## LiO8 [C2/m], +2% biaxial strain in the (001) plane, other dimensions held
DFT (LDA) results
density of states within about 0.2 eV of the Fermi energy: 0.392 states/eV per atom

## MnCrAl2 [Fm-3m], on the lattice of MnCrGa2
DFT (LDA) results
density of states within about 0.2 eV of the Fermi energy: 0.721 states/eV per atom
average electron speed at the Fermi level: 3.224 10⁵ m/s
spin polarization near EF: -44.14 %
maximum local spin moment: 2.137 Bohr magnetons